Calculated properties

Q: What does r²SCAN-D4//ωB97X-D3(BJ) give for the reaction Ru(CO)₂(N₂)(g) → Ru(CO)₂(g) + N₂(g) (remark: not checked against measurements)?
A: The bond dissociation energy (BDE) at 0 K is 1.00 eV.

Q: What does r²SCAN-D4//ωB97X-D3(BJ) give for the gas-phase dissociation Al(OMe) → Al + OCH3 (remark: not checked against measurements)?
A: The bond dissociation energy (BDE) at 0 K is 4.80 eV.

Q: What does r²SCAN-D4//ωB97X-D3(BJ) give for the gas-phase dissociation NbEtCl4 → NbCl4 + C2H5 (remark: not checked against measurements)?
A: The bond dissociation energy (BDE) at 0 K is 1.51 eV.

Task: estimate the ωB97M-V//ωB97X-D3(BJ) result for the gas-phase dissociation Al(tBu)Cl2 → Al(tBu)Cl + Cl (remark: not checked against measurements).
Answer: bond dissociation energy (BDE) at 0 K 5.11 eV

Task: estimate the ωB97M-V//ωB97X-D3(BJ) result for the gas-phase dissociation InCl3(PMe3) → InCl3 + PMe3 (remark: not checked against measurements).
Answer: bond dissociation energy (BDE) at 0 K 1.48 eV

Task: estimate the PBE0-D3(BJ)//ωB97X-D3(BJ) result for F atom loss from gaseous SiFClI to form SiClI (remark: not checked against measurements).
Answer: bond dissociation energy (BDE) at 0 K 4.67 eV

Task: estimate the ωB97M-V//ωB97X-D3(BJ) result for the gas-phase dissociation TaCl4(SMe) → TaCl3(SMe) + Cl (remark: not checked against measurements).
Answer: bond dissociation energy (BDE) at 0 K 3.54 eV

Task: estimate the PBE0-D3(BJ)//ωB97X-D3(BJ) result for the gas-phase dissociation InCp → In + Cp (remark: not checked against measurements).
Answer: bond dissociation energy (BDE) at 0 K 3.12 eV

Task: estimate the PBE0-D3(BJ)//ωB97X-D3(BJ) result for the reaction BCl₂(NCO)(g) → BCl₂(g) + NCO(g) (remark: not checked against measurements).
Answer: bond dissociation energy (BDE) at 0 K 5.62 eV

Q: What does ωB97M-V//ωB97X-D3(BJ) give for H atom loss from gaseous Ir(O)H to form IrO (remark: not checked against measurements; a ground state's spin is unsure)?
A: The bond dissociation energy (BDE) at 0 K is 2.97 eV.

Task: estimate the B2GP-PLYP-D3(BJ)//ωB97X-D3(BJ) result for the gas-phase dissociation Ru(N2) → Ru + N2 (remark: not checked against measurements; an atom's spin-orbit lowering may be too small).
Answer: bond dissociation energy (BDE) at 0 K 0.72 eV

Q: What does ωB97M-V//ωB97X-D3(BJ) give for the gas-phase dissociation EtCHO → CH3CH2CO + H (parent molecule: propanal) (remark: not checked against measurements)?
A: The bond dissociation energy (BDE) at 0 K is 3.77 eV.

Task: estimate the B2GP-PLYP-D3(BJ)//ωB97X-D3(BJ) result for the gas-phase dissociation MoO2MeCl → MoO2Cl + CH3 (remark: not checked against measurements).
Answer: bond dissociation energy (BDE) at 0 K 3.04 eV

Q: What does ωB97M-V//ωB97X-D3(BJ) give for the gas-phase dissociation Ta(iPr)F4 → Ta(iPr)F3 + F (remark: not checked against measurements)?
A: The bond dissociation energy (BDE) at 0 K is 6.04 eV.

Q: What does r²SCAN-D4//ωB97X-D3(BJ) give for Cl atom loss from gaseous LaCl₃(PH₃) to form LaCl₂(PH₃) (remark: not checked against measurements)?
A: The bond dissociation energy (BDE) at 0 K is 5.34 eV.

Task: estimate the ωB97M-V//ωB97X-D3(BJ) result for Cl atom loss from gaseous WHCl₃ to form WHCl₂ (remark: not checked against measurements).
Answer: bond dissociation energy (BDE) at 0 K 4.28 eV